First-principles data

| crystal | symmetry | case | theory | result |
|---|---|---|---|---|
| In2GaAlSb4 | Pmm2 | -2% strain applied along the [010] axis | MACE-MPA-0 (machine-learned potential) | strain energy per atom 2.387 meV atom⁻¹; uniaxial stress (+ tensile, − compressive) -1.171 GPa |
| In4AlNP4 | R3m | - | DFT (PBEsol) | E_f -0.1 eV per atom |
| TiV3O8 | P2/m | at 10 GPa | DFT-LDA | average DOS within approximately ±0.4 eV of the Fermi level 0.555 states/eV per atom; spin polarisation near the Fermi level 49.70 %; largest on-site spin moment 0.812 μ_B |
| ZrV2H4 | I41/a | biaxial ε_∥ = +1.2%, (110) plane | DFT (PBE) | average DOS within approximately ±0.4 eV of the Fermi level 0.522 states/eV per atom; strain energy per atom 1.733 meV atom⁻¹; avg. in-plane stress (+ = tension) 3.081 GPa |